Task: estimate the r²SCAN result for monoclinic Ba5Te3I3 (C2/m).
Answer: net magnetization 0.00 Bohr magnetons per atom

Task: estimate the r²SCAN result for orthorhombic ordered Sr0.25Ca0.75O (Cmmm).
Answer: average volume per atom 14.6 A^3/atom

Task: estimate the G0W0@r²SCAN result for Y4CN (Imma).
Answer: hot-electron lifetime at 2 eV (G0W0) 2.2 fs, G0W0 electron inelastic mean free path at 2 eV 0.7 nm, G0W0 electron inelastic mean free path at 5 eV 0.3 nm, G0W0 quasiparticle lifetime of holes 2 eV below the Fermi level 4.5 fs and hole IMFP at 2 eV (G0W0) 0.7 nm

Q: What does r²SCAN give for orthorhombic Zr3RhO (Cmcm)?
A: The G is 76 GPa and the Young's modulus E is 197 GPa.